Simulation summary

OH-terminated α-cristobalite SiO₂(101) bearing 4.9 single Si–OH groups per square nanometer, N atom (in C4H12N2Sn; bonded to 2 C and Sn) of the adsorbed product of the step O-Sn(NMe2)3* + H → O-Sn(NMe2)2* + HNMe2 (earlier: Sn(NMe2)4 binds at O-H and loses NMe2 as HNMe2), areal coverage of 0.61 per square nanometer
functional: HSE06 ΔSCF on r2SCAN+rVV10 geometries
remark: its lab check passed, but had no case like this; the product may have lower forms; about the mean of a spin-split line
N 1s core-level binding energy (CLBE, from the surface's pre-adsorption vacuum level, aligned to one measured peak): 403.57 eV

β-Si3N4(0001) with 6.0 NH2 and 6.0 NH per nm², N atom (in C6H23HfN6Ti; bonded to 2 H, Hf and Ti) of the adsorbed product of the step Hf-N-H* + Ti(NMe2)4 → Hf-N-Ti(NMe2)3* + HNMe2 (earlier: HfCl4 binds at N-H and loses Cl as HCl, then NH3 replaces the grafted group's Cl with NH2, releasing HCl (three times)), coverage 0.67 per nm²
functional: PBEsol ΔSCF on r2SCAN+rVV10 geometries
remark: its lab check passed, but had no case like this; the product may have lower forms
N 1s core-level binding energy (CLBE, from the surface's pre-adsorption vacuum level, aligned to one measured peak): 401.12 eV
binding energy offset of the nitrogen 1s photoemission peak from the substrate's own peak: 0.57 eV

AlN(101̄0) (clean surface), surface N atom (bonded to H and 3 Al; level with the adsorbate-free surface's top heavy atom) beside reacted HCl (split into Cl (on Al) and H (on N)), areal coverage of 1.08 per square nanometer
functional: PBEsol ΔSCF on r2SCAN+rVV10 geometries
remark: its lab check passed, but had no case like this; other products may be lower
N 1s core-level binding energy (CLBE, from the surface's pre-adsorption vacuum level, aligned to one measured peak): 402.40 eV
binding energy offset of the nitrogen 1s photoemission peak from the substrate's own peak: 1.04 eV